[DFT-PBE] GaInSb2 (#156), uniaxially strained by +1.5% along [1-100] (remark: without LO-TO splitting): highest zone-center phonon = 193 cm⁻¹
[DFT-PBEsol] NbP (#109), under biaxial strain of -0.5% in the (001) plane: lattice constant a = 3.302 Å, lattice constant c = 11.36 Å, density = 6.645 g/cm³, mean distance to the nearest neighbour = 2.516 Å, shortest distance from P to its first shell of neighbours = 2.516 Å, longest distance from P to its first shell of neighbours = 2.517 Å; vs experiment: unstrained NbP (tetragonal, I41md): density = 6.5 g/cm³ (298 K); unstrained NbP (β, I41md): a = 3.34, c = 11.408 Å